First-principles data

In-Ga-Zn oxide (amorphous, 1:4:1 metal atomic ratio), O atom (bonded to 2 Ga and 1 Zn; 3.20 Å from the defect) at an O vacancy holding two H (charge +2; as one H on metal and a hydroxyl; the missing O was bonded to 3 Ga; nearest metals Ga at 1.8 Å, Ga at 2.4 Å, Ga at 2.8 Å, Ga at 2.9 Å and Ga at 3.1 Å); LAK on r²SCAN geometries (remark: such values missed their lab check; a learned potential made the glass); oxygen-17 quadrupolar coupling C_Q: 4.61 MHz
amorphous-phase InGaZnO4, O atom (bonded to 2 In and 1 Ga; 3.89 Å from the defect) at interstitial H (charge -1; as a hydroxyl; nearest metals Ga at 2.4 Å, Zn at 2.6 Å, In at 2.8 Å, Ga at 3.1 Å and Zn at 3.3 Å); r2SCAN (remark: such values missed their lab check; a learned potential made the glass; metals trap two of the electrons, and in HSE06 such forms are almost never as stable as charge +1; includes a lasting rearrangement of the glass; the sign means little, as η is near 1); oxygen-17 quadrupolar coupling C_Q: 4.02 MHz; η (EFG): 0.94
In-Ga-Zn oxide (amorphous, 1:3:6 metal atomic ratio), O atom (bonded to 1 In, 1 Ga and 2 Zn; 3.75 Å from the defect) at interstitial H (charge -1; as a hydroxyl; nearest metals Ga at 2.4 Å, Zn at 2.5 Å, Zn at 2.6 Å, Zn at 2.7 Å and Ga at 2.9 Å); LAK on r²SCAN geometries (remark: such values missed their lab check; a learned potential made the glass; metals trap two of the electrons, and in HSE06 such forms are almost never as stable as charge +1; includes a lasting rearrangement of the glass); oxygen-17 quadrupolar coupling C_Q: 2.13 MHz
amorphous-phase Ga2O3, O atom (bonded to 3 Ga; 2.81 Å from the defect) at an O vacancy holding one H (charge +1; as H on metal; the missing O was bonded to 3 Ga; nearest metals Ga at 1.7 Å, Ga at 1.8 Å, Ga at 2.4 Å, Ga at 3.0 Å and Ga at 3.1 Å); HSE06 on r²SCAN geometries (remark: such values missed their lab check; a learned potential made the glass; includes a lasting rearrangement of the glass); oxygen-17 quadrupolar coupling C_Q: 4.23 MHz
amorphous In2O3, O atom (neighbours In at 2.03 Å (which has 5 O), In at 2.19 Å (6 O), In at 2.21 Å (6 O), In at 2.22 Å (5 O); 2.58 Å from the defect) at an O vacancy (charge +2; the missing O was bonded to 4 In; nearest metals In at 1.9 Å, In at 2.3 Å, In at 2.6 Å, In at 2.8 Å and In at 3.0 Å); HSE06 on r²SCAN geometries (remark: such values missed their lab check; a learned potential made the glass); oxygen-17 quadrupolar coupling C_Q: 2.33 MHz; η (EFG): 0.53
In-Ga-Zn oxide (amorphous, 1:1:2 metal atomic ratio), O atom (bonded to 1 In, 1 Ga and 2 Zn; to 1 In, 1 Ga and 1 Zn without the defect; 3.31 Å from the defect) at an O vacancy (charge +2; the missing O was bonded to 2 Ga and 1 Zn; nearest metals Ga at 2.1 Å, Zn at 2.4 Å, Zn at 3.1 Å, Ga at 3.2 Å and Zn at 3.5 Å); HSE06 on r²SCAN geometries (remark: such values missed their lab check; a learned potential made the glass); oxygen-17 quadrupolar coupling C_Q: 4.24 MHz
amorphous In-Zn mixed oxide with a molar In-to-Zn ratio of 1:5, O atom (bonded to 1 In and 3 Zn; 3.19 Å from the defect) at an O vacancy (charge +2; the missing O was bonded to 3 In; nearest metals In at 2.1 Å, In at 2.3 Å, In at 2.9 Å, Zn at 2.9 Å and Zn at 3.1 Å); LAK on r²SCAN geometries (remark: such values missed their lab check; a learned potential made the glass; includes a lasting rearrangement of the glass); oxygen-17 quadrupolar coupling C_Q: 0.87 MHz
amorphous Ga-Zn mixed oxide with a molar Ga-to-Zn ratio of 1:5, O atom (bonded to 4 Zn at 1.90 to 2.04 Å), defect-free, melt-quenched sample 2; LAK on r²SCAN geometries (remark: such values missed their lab check; a learned potential made the glass); oxygen-17 quadrupolar coupling C_Q: -1.80 MHz
amorphous In-Ga mixed oxide with a molar In-to-Ga ratio of 1:1, O atom (bonded to 2 In and 1 Ga; 3.90 Å from the defect) at interstitial H (charge -1; as a hydroxyl; nearest metals Ga at 2.4 Å, Ga at 2.5 Å, In at 2.7 Å, In at 2.7 Å and Ga at 2.7 Å); HSE06 on r²SCAN geometries (remark: such values missed their lab check; a learned potential made the glass; metals trap two of the electrons, and in HSE06 such forms are almost never as stable as charge +1; includes a lasting rearrangement of the glass); oxygen-17 quadrupolar coupling C_Q: 5.81 MHz
In-Ga-Zn oxide (amorphous, 1:3:2 metal atomic ratio), O atom (bonded to 1 In, 1 Ga and 1 Zn; 3.16 Å from the defect) at interstitial H (charge -1; as H on metal; nearest metals Ga at 1.6 Å, Ga at 2.5 Å, Zn at 2.8 Å, Zn at 2.9 Å and Zn at 3.4 Å); LAK on r²SCAN geometries (remark: such values missed their lab check; a learned potential made the glass; usually not the lowest form at this charge; includes a lasting rearrangement of the glass); oxygen-17 quadrupolar coupling C_Q: 5.36 MHz
amorphous In-Ga mixed oxide with a molar In-to-Ga ratio of 1:2, O atom (bonded to 2 In and 2 Ga; 3.05 Å from the defect) at interstitial H (charge +1; as a hydroxyl; nearest metals Ga at 2.5 Å, Ga at 2.5 Å, Ga at 2.7 Å, Ga at 3.3 Å and Ga at 3.5 Å); LAK on r²SCAN geometries (remark: such values missed their lab check; a learned potential made the glass); oxygen-17 quadrupolar coupling C_Q: -2.85 MHz
In-Ga-Zn oxide (amorphous, 3:1:1 metal atomic ratio), O atom (bonded to 2 In and 1 Ga; 3.82 Å from the defect) at an O vacancy holding one H (charge -1; as H on metal; the missing O was bonded to 2 In and 1 Zn; nearest metals In at 1.6 Å, In at 2.1 Å, In at 2.2 Å, Zn at 2.6 Å and Zn at 3.1 Å); r2SCAN (remark: such values missed their lab check; a learned potential made the glass; it may ionize in a larger cell; metals trap two of the electrons, and in HSE06 such forms are almost never as stable as charge +1); oxygen-17 quadrupolar coupling C_Q: 5.43 MHz; η (EFG): 0.59
In-Ga-Zn oxide (amorphous, 2:1:2 metal atomic ratio), O atom (bonded to 2 In and 2 Ga; 2.49 Å from the defect) at an O vacancy holding one H (charge +1; as H on metal; the missing O was bonded to 1 In and 2 Ga; nearest metals Ga at 2.1 Å, Ga at 2.4 Å, In at 2.7 Å, Zn at 3.2 Å and Zn at 3.2 Å); LAK on r²SCAN geometries (remark: such values missed their lab check; a learned potential made the glass); oxygen-17 quadrupolar coupling C_Q: 3.79 MHz
In-Ga-Zn oxide (amorphous, 5:1:3 metal atomic ratio), O atom (bonded to 4 In; to 3 In and 1 Zn without the defect; 2.63 Å from the defect) at interstitial H (charge -1; as H on metal; nearest metals Zn at 1.7 Å, In at 1.9 Å, In at 2.9 Å, Zn at 3.1 Å and In at 3.5 Å); r2SCAN (remark: such values missed their lab check; a learned potential made the glass; usually not the lowest form at this charge; includes a lasting rearrangement of the glass); oxygen-17 quadrupolar coupling C_Q: 4.13 MHz; η (EFG): 0.33
amorphous In-Zn mixed oxide with a molar In-to-Zn ratio of 1:1, O atom (bonded to 2 In and 1 Zn; 3.22 Å from the defect) at an O vacancy (charge +2; the missing O was bonded to 2 In and 2 Zn; nearest metals Zn at 2.1 Å, In at 2.3 Å, In at 2.5 Å, Zn at 3.0 Å and Zn at 3.1 Å); LAK on r²SCAN geometries (remark: such values missed their lab check; a learned potential made the glass); oxygen-17 quadrupolar coupling C_Q: 4.21 MHz
amorphous In-Zn mixed oxide with a molar In-to-Zn ratio of 1:2, O atom (bonded to 2 In and 1 Zn; 3.63 Å from the defect) at an O vacancy (charge 0; the missing O was bonded to 2 In and 2 Zn; nearest metals Zn at 1.7 Å, In at 1.8 Å, In at 2.1 Å, Zn at 2.9 Å and Zn at 3.5 Å); LAK on r²SCAN geometries (remark: such values missed their lab check; a learned potential made the glass; it may ionize in a larger cell); oxygen-17 quadrupolar coupling C_Q: 3.24 MHz